Q: What does HSE06 on r2SCAN+rVV10 geometries give for a free-standing slab model of the anatase (I41/amd) TiO2 (101) surface containing 4 cation layers (+2% in-plane biaxial strain, unpassivated) (remark: not checked against measurements; these methods wrongly put other TiO2 phases below rutile)?
A: The energy relative to the bulk rutile (P42/mnm) phase without strain is 135.5 meV per cation and the energy of the equally strained crystal that it was cut from relative to the bulk rutile (P42/mnm) phase without strain is -65.0 meV per cation.